Simulation summary

Compound  Space group  Case  Functional  Remark  Result
amorphous indium-gallium oxide (1:2 In:Ga)  -  metal with a share of the trapped electrons at an O vacancy holding one H (charge -1; with two electrons trapped on metals)  LAK ΔSCF on r²SCAN geometries  not checked against measurements; a learned potential made the glass; some sites may ionize in a larger cell; some sites aren't minima in HSE06; some sites include a lasting rearrangement of the glass; most sites are probably less stable than at charge +1  1σ scatter in ΔEB(In 3d) over 28 sites where the atom is In 0.28 eV
amorphous HfAl2O5  -  reaction Al-O + H2 → Al-H + H-O of one molecule with one Al-O bond, at one 1.82 Å bond picked as typical, with the attacked Al bonded to 5 O, and the leaving O to 3 Al at angles of 98° and 132° to the bond, in the product  r²SCAN+rVV10  a learned potential made the glass; other bonds change too; the attacked bond doesn't fully break  Al(attacked)–O(leaving) distance 2.01 Å; internuclear distance r between the target aluminum and the molecule's hydrogen atom that attacks it 1.68 Å; distance between the attacking H of the molecule and the transferred H 2.94 Å; internuclear distance r from the migrating H to the leaving-group O 0.98 Å
amorphous phase of In-Ga-Zn-O with 1:1:4 cation stoichiometry  -  Ga atom (bonded to 4 O; 2.78 Å from the defect) at an O vacancy holding two H (charge +2; as one H on metal and a hydroxyl; the missing O was bonded to 2 In and 2 Zn; nearest metals In at 1.9 Å, Zn at 2.1 Å, Zn at 2.2 Å, Ga at 3.1 Å and In at 3.2 Å)  LAK on r²SCAN geometries  such values missed their lab check; a learned potential made the glass  C_Q (e²qQ/h) of ⁷¹Ga -27.6 MHz
diffusion of the pair of substitutional Pd and a vacancy on Al sites along the Σ5 (210)[001] symmetric tilt grain boundary in L12 Al3Sc  -  -  PBEsol  not checked against measurements  activation energy for migration along [001] 1.06 eV; activation energy for migration along [1-20] 1.93 eV; lowest-direction migration energy relative to bulk -0.37 eV; migration barrier in the easiest direction minus the bulk's, plus the segregation energy -2.07 eV
α-aluminum(III) oxide  -  manganese interstitial, charge +3, 2 unpaired electrons, no free-carrier scattering, 1e20 defects/cm³, 300 K, relaxation-time approximation  PBEsol (partly with r²SCAN force constants) + T-matrix and Boltzmann transport  the same calculation in r2SCAN missed its lab check on dopants that give free carriers; the defect's scattering is probably a little low; leaves out scattering by the defect's spin or reorientation  50% accumulation frequency of the lattice thermal conductivity 3.8 THz; phonon mean free path at 50% cumulative thermal conductivity 64 nm
magnesium monoxide  -  substitutional cadmium on the magnesium site, charge +1, spin 1/2, about D2h symmetry, nucleus: Cd with 6 O at 2.14 to 2.22 Å, part of the defect, 2.14 Å from the atom with the most spin  HSE06  the isotropic part lacks core polarization  cadmium-111 principal hyperfine constant smallest in magnitude 421 MHz; second-largest-magnitude principal value of the ¹¹¹Cd hyperfine tensor 489 MHz; largest-magnitude eigenvalue of the ¹¹¹Cd hyperfine tensor A 638 MHz
Ge(100)-(2×1):H (one H on each dimer atom) with 6.3 H per nm² replaced by Cl  -  reaction H(surface) + HCl(g) → Cl(surface) + H2(g), 1.28 nm² cell  r²SCAN+rVV10  this method missed its lab check on metals  mean energy of reaction for building up this coverage from zero -0.62 eV; coverage-averaged reaction energy, 4.7 nm⁻² → this coverage -0.55 eV
MoO2Cl2 adsorbed on Si-terminated Mo3Si(110) precovered with 3.7 N(CH3)2 per nm²  -  1.35 nm² cell  r²SCAN+rVV10//rev-vdW-DF2  the same calculation in rev-vdW-DF2 missed its lab check on clean surfaces; the layer rearranges into a higher form than its reference, and a lower one may exist; the search may have missed a lower arrangement of the layer  adsorption energy E_ads (negative = bound) -3.06 eV
clean GaN(10-10) surface  -  ordered monolayer of the alcohol C8H18O (R-OH → RO* + H*, R = octyl, H* on a surface anion)  rev-vdW-DF2  not checked against measurements; a small difference, which magnifies errors  differential reaction energy per molecule from 2.43 to 3.04 molecules/nm² (negative = favorable) -3.4 eV; differential reaction energy per molecule from 3.04 to 4.06 molecules/nm² (negative = favorable) -3.0 eV
amorphous indium-gallium oxide (1:5 In:Ga)  -  O atom (neighbours Ga at 1.83 Å (which has 4 O), Ga at 1.92 Å (3 O), In at 2.14 Å (6 O); 3.02 Å from the defect) at an O vacancy holding one H (charge -1; as H on metal; the missing O was bonded to 1 In and 2 Ga; nearest metals Ga at 1.3 Å, Ga at 1.8 Å, In at 2.4 Å, Ga at 3.1 Å and Ga at 3.6 Å)  r2SCAN  such values missed their lab check; a learned potential made the glass; the structure isn't a minimum in HSE06; it may ionize in a larger cell; metals trap two of the electrons, and in HSE06 such forms are almost never as stable as charge +1  ¹⁷O quadrupole coupling constant (C_Q) 3.69 MHz; asymmetry ηQ of the quadrupole coupling tensor 0.74
gallium monophosphide  -  substitutional oxygen on the phosphorus site next to a gallium vacancy defect, charge -2, atom: P with 3 Ga at 2.31 to 2.32 Å, 2.1 Å from the defect  r2SCAN  -  ground-state partial charge on phosphorus from Bader analysis -0.69 e; Bader charge difference Δq of P (defective minus pristine crystal) 0.11 e
o-hafnium(IV) oxide  Pca2₁  substitutional lanthanum on the hafnium site next to substitutional yttrium on the hafnium site, charge -1, spin 1/2, about C1 symmetry  DD-PBE0 on HSE06 geometries  this charge is never the stable one; the electron may be partly the host's own  total spin population on the Hf atoms -0.01 electrons; total spin population on the La atoms 0.04 electrons; total spin population on the O atoms 0.98 electrons; total spin population on the Y atoms -0.01 electrons
CHCHCCHCHCHCCH(a) → CHCHCCHCHCHCC(a) + H(a) on the Rh(100) facet  -  -  harmonic transition-state theory on r²SCAN+rVV10//rev-vdW-DF2  the same calculation in rev-vdW-DF2 missed its lab check on barriers  base-10 logarithm of the forward reaction rate constant in s⁻¹ at 200 °C 5.8; base-10 logarithm of the forward reaction rate constant in s⁻¹ at 300 °C 7.1; base-10 logarithm of the forward reaction rate constant in s⁻¹ at 400 °C 8.1; log10 of the reverse rate coefficient in s⁻¹ per surface site at 300 °C, for unit coverages of the reacting species 6.8
beta-trisilicon tetranitride  -  substitutional yttrium on the silicon site  DD-RSH-CAM  this charge state isn't settled  shortest Y–N separation, defect charge -3 2.11 Å; yttrium displacement from the lattice site in the -3 charge state 0.26 Å
Re at the Σ5 (310)[001] symmetric tilt grain boundary in bcc W  -  one solute atom per 0.79 nm²  RPBE  the same calculation in r2SCAN missed its lab check  impurity segregation energy from substitutional solution in bulk tungsten, energetically most favourable site (negative if bound) -0.39 eV
Ni(iPr-amd)2 adsorbed on Ni/Si-terminated NiSi(010) (axes b < a < c)  -  iPr-amd: N,N'-diisopropylacetamidinate  detailed balance with unit sticking on rev-vdW-DF2  this method missed its lab check on binding energies; the surface itself rearranges  base-10 logarithm of the desorption rate constant in s⁻¹ at 200 °C -16.6; base-10 logarithm of the desorption rate constant in s⁻¹ at 300 °C -9.9; base-10 logarithm of the desorption rate constant in s⁻¹ at 400 °C -5.2
clean Pd(111)  -  ordered monolayer of the phosphonic acid C8H19O3P (R-PO(OH)2 → RPO3H* + ½ H2, R = octyl)  optB88-vdW on rev-vdW-DF2 geometries  this kind of calculation missed its lab check; r2SCAN+rVV10's magnetism here may be an artefact; at one density or more, without spin, though the layer may be magnetic  most stable coverage by energy per molecule (among 3.81, 4.36 and 5.09) 3.81 molecules/nm²
gaseous Pt(CO)3(CNMe)⁺  -  doublet, cation of: tricarbonyl(methyl isocyanide)platinum  ωB97X-D3(BJ)  -  length of the shortest bond between central Pt and ligand C 2.005 Å; center-to-ligand d_max(Pt–C) 2.043 Å; smallest carbon–platinum–carbon angle 92 degrees; widest C–Pt–C angle 153 degrees
hydroxylated monoclinic ZrO2(-111), with 4.5 bridging OH per nm²  -  band of the bend of OH bonded to Hf and two Zr (the higher in wavenumber of 2 such; one mode per cell) at the reacting site before the step O-H* + O-HfCl3* → (O)2HfCl2* + HCl (earlier: HfCl4 binds at O-H and loses Cl as HCl), 1.3 nm² cell  rev-vdW-DF2  such values missed their lab check in r2SCAN+rVV10  band position (harmonic approximation) 857 cm⁻¹
In₃AlAs₄  P-43m  substitutional bismuth on the aluminum site, an ordered alloy  r²SCAN+rVV10  -  Bader charge on Bi for defect charge state q = +2 0.64 e; Bader charge on Bi for defect charge state q = +1 0.69 e; Bader charge on Bi for defect charge state q = 0 0.74 e
gaseous Hf(iPr)(NMe2)3  -  name: tris(dimethylamido)(isopropyl)hafnium  binary-encounter-Bethe (BEB) theory on G0W0 levels//ωB97X-D3(BJ)  not checked against measurements  total electron impact ionisation cross-section at 50 eV 39.4 Å²; total electron impact ionisation cross-section at 70 eV 41.3 Å²; total electron impact ionisation cross-section at 100 eV 39.9 Å²; total electron impact ionisation cross-section at 200 eV 31.3 Å²; total electron impact ionisation cross-section at 500 eV 18.2 Å²; total electron impact ionisation cross-section at 1000 eV 11.0 Å²
P63mc phase of AlN incorporating 1.3×10²¹ Sb atoms per cm³ in place of 2.78% of its N atoms  -  periodic array of neutral dopants, at the undoped r2SCAN lattice, no spin-orbit coupling  r2SCAN  not checked against measurements  theoretical mean height above the valence band edge of the impurity band in the forbidden gap 1.72 eV; theoretical bottom of the impurity band in the band gap, measured from the valence band maximum 1.43 eV; theoretical in-gap impurity band maximum above the valence band edge 2.09 eV; filling factor of the impurity band within the energy gap 100 %; Sb character of the in-gap impurity band 50 %; contribution of the atoms neighboring Sb to the in-gap impurity band 12 %
amorphous indium-gallium oxide (3:1 In:Ga)  -  O atom (bonded to 4 In; 2.80 Å from the defect) at an O vacancy holding two H (charge +2; as one H on metal and a hydroxyl; the missing O was bonded to 4 In; nearest metals In at 2.2 Å, In at 2.2 Å, In at 2.2 Å, In at 2.7 Å and In at 3.8 Å)  r2SCAN  such values missed their lab check; a learned potential made the glass  ¹⁷O quadrupole coupling constant (C_Q) 1.45 MHz; asymmetry ηQ of the quadrupole coupling tensor 0.34
fluorinated (-111) facet of m-ZrO₂ carrying 18.0 F per square nanometre  -  reaction Zr* + 4 F* + 4 HCOOH(g) → Zr vacancy + Zr(HCOO)4(g) + 4 HF(g) at a top Zr atom (originally bonded to 6 F; already out on the surface, 6.4 Å from its lattice site), in a rebuilt form of the surface, 1.33 nm² cell  r²SCAN+rVV10  this method missed its lab check on which materials etch; the last uptake includes an O atom's return to its site; the surface has many rebuilt forms, and lower ones may exist; the surface is metastable, as it has a lower form  ΔE_rxn per atom removed (overall reaction) 3.26 eV
electron-attachment-induced fragmentation of an isolated Co(SiH₃)(CO)₄ molecule into isomerized Co(SiH₃)(CO)₃⁻ and CO  -  -  ωB97M-V//ωB97X-D3(BJ)  not checked against measurements; the double hybrid and the other functionals disagree  thermochemical reaction threshold ΔE(0 K) -0.68 eV
amorphous phase of In-Ga-Zn-O with 1:4:1 cation stoichiometry  -  O atom (bonded to 1 In, 1 Ga and 1 Zn; 3.03 Å from the defect) at an O vacancy (charge +2; the missing O was bonded to 3 Ga; nearest metals Ga at 1.7 Å, Ga at 2.3 Å, Ga at 2.3 Å, Ga at 3.4 Å and Ga at 3.6 Å)  HSE06 on r²SCAN geometries  such values missed their lab check; a learned potential made the glass  ¹⁷O quadrupole coupling constant (C_Q) 5.12 MHz
bromellite (beryllium monoxide)  -  substitutional phosphorus on the beryllium site, charge +1, no free-carrier scattering, 1e20 defects/cm³, averaged over directions  PBEsol (partly with r²SCAN force constants) + T-matrix and Boltzmann transport  the same calculation in r2SCAN missed its lab check on dopants that give free carriers; from a small supercell, whose images affect the defect strongly; rough, as an atom is too loosely held to be harmonic  LTC at 300 K with the defect modelled solely by its mass difference ΔM 232 W m⁻¹ K⁻¹
Ce-doped MgZnO₂ (Pmc2₁), 12.5% Ce_Zn, 2.6×10²¹ cm⁻³  -  ordered alloy, periodic array of neutral dopants, at the undoped r2SCAN lattice, no spin-orbit coupling  LAK on r²SCAN geometries  the same calculation in HSE06 missed its lab check  theoretical Δ(EC − EV) on doping for the host-like band edges 0.246 eV
diamond (carbon)  -  substitutional zirconium atom, charge +1, spin 1/2, about Cs symmetry, nucleus: C with 4 C at 1.51 to 1.55 Å, 2.19 Å from the atom with the most spin, mean of 2 alike  HSE06  -  ¹³C hyperfine A-tensor eigenvalue closest to zero 4.17 MHz; intermediate-magnitude principal value of the ¹³C hyperfine tensor 4.35 MHz; principal ¹³C hyperfine coupling constant of largest magnitude 10.6 MHz; core contribution to A_iso(¹³C) -1.69 MHz
O dangling bond (backed by one Si) with F in place of the O near the interface of SiO2 on Si(110)  -  5.8 Å into the amorphous SiO2 from interface 1  r2SCAN  one site in one model; shallow levels aren't counted  stable charge q for EV ≤ EF ≤ EC of Si 0.00 e
(110) ZnF₂  -  ligand transfer F* + Al(CH3)3 → CH3* + AlF(CH3)2, which hands CH3 to a top Zn atom (originally bonded to 5 F), 1.65 nm² cell  ωB97M-V//r²SCAN+rVV10  not checked against measurements  ΔE of the deepest bound state found vs. the separated reactants -2.01 eV; E(separated products) − E(most strongly bound state found) 2.18 eV
product complex of the gas-phase ligand exchange PtH2(MeCp)(CH3) + AlH3 → PtH3(MeCp) + AlH2(CH3)  -  singlet  ωB97X-D3(BJ)  -  r(Al–C) for the bond made in the reaction 1.96 Å; Mayer bond order for the aluminum–carbon bond established in the course of the reaction 1.07